{"compound": "AgZnAlSe3", "space_group": "Cm, monoclinic", "system": "Cm order with 57% unlike pairs", "method": "PET-OMAD-S (machine-learned potential)", "bulk modulus [GPa]": 59}